Computed values

AsIn₂P(100) (Pmn2₁), 6.3 Å film
functional: DFT-HSE06
calculated bandgap energy: 1.15 eV

Bi₂GaIn, (110)-oriented slab, about 13 Å thick (on the ordered crystal's own axes), with P for the outermost Bi
functional: DFT-HSE06
calculated bandgap energy: 0.00 eV